According to RPBE ΔSCF on r2SCAN+rVV10 geometries, a surface Mo atom (bonded to O and 10 Mo, and to O of the adsorbate; 1.1 Å below the adsorbate-free surface's top heavy atom; one of 2 alike) beside reacted SiMe3(OMe) (split into C3H9Si (on O) and CH3O (on Mo)) on O-covered Mo(110) (0.50 ML, threefold sites, 2×1) (adsorbate coverage of 0.89 per nm²) (remark: its lab check passed, but had no case like this; other products may be lower) has a core-level Mo 3d5/2 binding energy (from the Fermi level, calibrated to one measured line) of 228.11 eV and a core-level Mo 3d5/2 binding-energy shift (relative to the substrate's own line) of 0.21 eV.